When the (100) surface of tetragonal ThOS (thorium oxide sulfide) in P4/nmm, #129 (9.8 Å thick layer) is calculated with PBEsol, the surface energy γ is 1.20 J/m^2. We ran WC on the (100) surface of orthorhombic TiSi (titanium monosilicide) in Cmmm, #65 (7.3 Å thick layer) and found that its surface energy γ is 1.83 J/m^2.